Calculated properties

At the r2SCAN level, Rh-site Ge at the [1-10] symmetric tilt Σ3 (112) grain boundary in CsCl-type RhAl (Rh-site substitution at the site of greatest compression, GB area per solute 0.87 nm²) (remark: not checked against measurements) shows a segregation energy E_seg (zero: solute substituting in bulk RhAl, negative: bound) of -0.26 eV.